Computed values

Cu2NiAl3 in P4/mmm by hybrid DFT (HSE06) -> bulk modulus 137 GPa